Simulation summary

Formula  Symmetry  Functional  Result
Al₂BaPd₅  Immm  r²SCAN  incompressibility 94 GPa
BPt₈Y₂  Amm2  r²SCAN  cell volume per atom 17.1 Å³/atom
NaPm(SO4)2  P21/m  r²SCAN  electron effective mass m_e* along the b direction 1.1 m₀; electron mass 2° off the a-axis 6.1 m₀
Li2TiV3O8  R-3m  r²SCAN+U  EFG V_zz (Li) -0.02 ×10²¹ V/m²; EFG V_zz (Ti) -1.30 ×10²¹ V/m²; EFG asymmetry parameter η at the Ti site 0.00; Ti NQCC (absolute value) 7.74 MHz; Ti NQR frequency ν_NQR (highest line) 1.66 MHz; EFG V_zz (V) -7.37 ×10²¹ V/m²
potassium magnesium hydride (KMgH₃)  Pm-3m  r²SCAN  electron effective mass 0.38 m₀
Ag₂Te₆TiV₂  C2/m  r²SCAN+rVV10  cell volume per atom 25.6 Å³/atom
Au₅Ga₂Zn₂  C2/m  r²SCAN  cell volume per atom 18.1 Å³/atom
BiCl₆Tl₃  P4₂/m  r²SCAN+rVV10  energy above the ground-state hull 11 meV/atom; atomisation energy per atom 3.00 eV atom⁻¹; mass density 5.92 g/cm³; formation energy with SOC -1.153 eV atom⁻¹